crystal & space group & system & theory & result \\
\hline
Ni$_5$As & C2/m, monoclinic & $\mathrm{Zn_{As}}$ defect, 1/6 substitution & r²SCAN+rVV10 & density of states within about 0.4 eV of the Fermi level 1.036 states/eV per atom; spin polarisation near the Fermi level -49.53 %; net spin moment of the cell 12.05 μB; largest spin moment on one atom 0.670 μB \\
Mo$_5$VNb$_2$ & I4/mmm, tetragonal & - & PBEsol & density of states within about 0.4 eV of the Fermi level 0.607 states/eV per atom; shear modulus (Hill average) 99.09 GPa; Young's modulus (Hill average) 261.8 GPa; elastic constant C11 433.5 GPa; elastic constant C12 149.6 GPa; elastic constant C13 149.2 GPa \\
Hg$_4$SiGe$_3$S$_4$ & Cm, monoclinic & - & PBEsol & energy of mixing from HgGeS and HgSiS in the Pmn21 structure -1.443 meV/atom \\
AlFeSi & I4mm, tetragonal & - & PBEsol & density of states within about 0.4 eV of the Fermi level 0.400 states/eV per atom; spin polarisation near the Fermi level -14.03 %; largest spin moment on one atom 1.004 μB \\
TlAg$_2$AsS$_4$ (001) surface & I222, orthorhombic & film 12.1 angstroms in thickness & HISS & electron affinity 3.77 eV \\
Ta4Se3S3 & Pm & - & LAK & calculated band gap 0.00 eV \\
Ru$_2$V$_3$TiSi$_4$ & Amm2, orthorhombic & - & r²SCAN & mean distance from V to its 15 nearest neighbours 2.850 Å \\
HP2-silicon disulfide & - & $\mathrm{Au_{Si}}$ defect (site 3 of 3), 1/12 substitution & LDA & net spin moment of the cell 0.996 μB; largest spin moment on one atom 0.175 μB \\